First-principles data

- Pd$_4$Ge(100) surface (Cmmm), film 8.0 angstroms in thickness: mBEEF (remark: doubtful: it includes the strain energy of another functional's geometry) surface energy 1.20 J m-2